Simulation summary

Calculations on the (111) surface of Ti2CoPd5 (Pmmm) with r2SCAN meta-GGA yield a surface energy σ of 2.00 J/m^2. Calculations on AlTi3O8 (P2/m) with r2SCAN+U yield an enthalpy of formation of -3.09 eV per atom. With r2SCAN meta-GGA, we obtain for the (001) surface of Hf5Pt2In4 (Pnma) a work function φ of 4.22 eV. Calculations on Lu12Zr10GeSiO42 (P1) with HSE06 hybrid DFT yield a theoretical band-gap energy of 5.63 eV. Calculations on the (01-11) surface of Cu2AlO2 (P-3m1) with r2SCAN meta-GGA yield a work function φ of 5.40 eV. Calculations on H_i in PdBe4Zn (F-43m) with r2SCAN meta-GGA (remark: in a cell of 24 atoms) yield a binding energy Eb of one inserted H atom of -1.12 eV and a V(host + one H atom) − V(host) of 4.6 Å^3. With r2SCAN meta-GGA, we obtain for the (01-12) surface of γ-Ni31Si12 (non-spin-polarized) a surface energy σ of 2.23 J/m^2. With r2SCAN meta-GGA, we obtain for RbNaLiTlF6 (P21) an enthalpy of formation of -2.62 eV per atom. With r2SCAN+U+rVV10, we obtain for ordered W0.5Mo0.5O3 (P21) a total magnetic moment per atom of 0.00 μ_B/atom. Calculations on Rb2B10O14(OH)4·H2O (P-1) with r2SCAN meta-GGA yield a bulk modulus B of 35 GPa. With r2SCAN meta-GGA, we obtain for NaLa(O2)2 (I41/amd) a density ρ of 4.79 g/cm^3, an energy relative to competing phases of 78 meV/atom and an E_coh of 4.65 eV per atom. With r2SCAN meta-GGA, we obtain for LaHfTaO6 (P212121) a density ρ of 8.19 g/cm^3 and an E_coh of 7.53 eV per atom. Calculations on a dilute Cu impurity in SrZr2CN2 (P-3m1) with r2SCAN meta-GGA yield a dilute heat of solution of Cu of 2.26 eV, a Cu dissolution enthalpy under solute-saturated conditions of 2.41 eV, a Cu solute misfit volume ΔV of 11.2 Å^3 and an enthalpy of solution at saturation relative to that from the pure element of 0.15 eV. With r2SCAN meta-GGA, we obtain for Ta2NbN3 (P-62m) a bulk modulus B of 323 GPa. With r2SCAN meta-GGA, we obtain for Sc2Fe3Al (P63/mmc) a density ρ of 5.15 g/cm^3, an energy relative to competing phases of 10 meV/atom, an E_coh of 4.53 eV per atom and a DOS at EF of 0.67 per eV per atom. Calculations on Sr19O18(O2) (P4/nnc) with r2SCAN meta-GGA yield a total magnetic moment per atom of 0.00 μ_B/atom.